Compound; Symmetry; System; Theory; Volume [Å³/atom]
Nb4AsP3; Pmm2; +0.75% uniaxial strain along [010]; PBEsol; 16.0
WMoS2Te2; P-6m2; -1.6% biaxial strain in the (0001) plane; rVV10; 21.7
MnCo4B2Si; I4/mcm; -; PBE; 9.7
GeSiO4; Cmmm; -; RPBE; 9.1